We ran GGA-PBE on In3GaSb4 (P-43m) and found that its bulk modulus is 38 GPa.